First-principles data

1. bare a-Al₂O₃ surface, surface Al atom (bonded to 3 O, and to N of the adsorbate; 0.2 Å below the adsorbate-free surface's top heavy atom) beside intact adsorbed HNMe2, 0.90 nm⁻² coverage: r²SCAN on r²SCAN+rVV10 geometries (remark: one small patch, and a learned potential made the glass) Q_Bader of Al (ground state) 2.46 e, Bader charge of Al with the core hole (hole charge included) 2.91 e